Calculated properties

Formula  Case  Theory  Remark  Al–H distance in the transition state, breaking bond [Å]  Rigid-slab imaginary frequency at the first-order saddle point, given as a positive number [cm-1]  q_ads(TS), net Bader charge [e]  ΔZPE‡ (forward) [eV]
the reaction AlH(CH3)2* → Al(CH3)2* + H* on Al-terminated γ-TiAl(110) precovered with 7.3 I per nm²  1.37 nm² cell  rev-vdW-DF2  the layer has a lower arrangement that the search missed; the surface itself rearranges; counts from the reactant's rearranged layer; the search may have missed a lower arrangement of the layer; may include a further rebuilding of the surface; the barrier may be too low, as DFT didn't follow the whole path  2.06  25  -0.01  -0.02
reaction AlH2(Cp)* → AlH(Cp)* + H* on Al/Cu-terminated θ-CuAl2(101)  -  rev-vdW-DF2  an earlier saddle may be higher  2.50  27  -0.77  0.03